thermal ALD of Rh on Rh(100) using Rh(acac)(cod) and HCOOH, doses: 10 Pa for 2 s then 100 Pa for 10 s, with 5 s purges, acac: acetylacetonate, cod: 1,5-cyclooctadiene by a mean-field microkinetic model on optB88-vdW//rev-vdW-DF2 (worse than guessing on published processes) (remark: this model missed its lab check; the model has no sink for the precursor's carbon, so any that stays limits growth; no growth of Rh, with solid C favoured; that may be false, as this functional puts deposition too far uphill) → net areal density of Rh atoms added per cycle at 100 °C 0.00 atoms/nm², net areal density of Rh atoms added per cycle at 200 °C 0.00 atoms/nm²